Simulation summary

When C4H12F4O2Se2Sn2 in P-1 (+2.4% uniaxial strain along [100], other dimensions held) is calculated with rVV10, the electron effective mass m* is 1.16 mₑ.
When La4SeS3O4 in Cm (at 2 GPa) is calculated with LAK, the electron effective mass m* is 0.60 mₑ.
We ran rVV10 on carbon ditelluride in #60 (remark: doubtful) and found that its electron effective mass m* is 0.59 mₑ.
When C₁₂H₂₈NiP₂Se₄ in #14 (at p = 6 GPa) is calculated with r2SCAN+rVV10 (remark: doubtful), the electron effective mass m* is 2.10 mₑ.
When tetragonal scheelite BiVO4 in I41/a (-3% uniaxial strain along [001], other dimensions held) is calculated with DFT (r2SCAN), the electron effective mass m* is 1.10 mₑ.
We ran MS1 on BaSeBr in Immm and found that its electron effective mass m* is 0.57 mₑ.
We ran GLLB-SC on B2PAs in R3m (+2.4% biaxial strain in the (10-10) plane, other dimensions held) and found that its electron effective mass m* is 0.31 mₑ.
When C₂Cl₂FNS in #19 (biaxially strained by +3.6% in the (001) plane) is calculated with rVV10, the electron effective mass m* is 2.78 mₑ.
We ran r2SCAN+D3(BJ) on antimony(III) oxide in #11 (at p = 8 GPa) and found that its electron effective mass m* is 0.55 mₑ.
We ran DFT (PBEsol) on Ca₂Ga₂O₅ in #46 and found that its electron effective mass m* is 0.31 mₑ.
When Cd₅SnS₅Se in #6 (constrained to the Pb₅SnS₅Se lattice) is calculated with DFT (PBEsol), the electron effective mass m* is 0.31 mₑ.
We ran GLLB-SC on zinc-blende MgSe in F-43m and found that its electron effective mass m* is 0.24 mₑ.
We ran DFT (r2SCAN) on SrMg₂P₂ in #139 and found that its electron effective mass m* is 0.30 mₑ.
We ran DFT (PBEsol) on KMg₄PAs₂ in #123 (at p = 1 GPa) (remark: doubtful) and found that its electron effective mass m* is 0.39 mₑ.
We ran rVV10 on C₁₈H₁₀Cl₂O₂S₂ in #14 and found that its electron effective mass m* is 1.52 mₑ.
When tristrontium dibismuthide in #167 is calculated with DFT (PBEsol), the electron effective mass m* is 0.10 mₑ.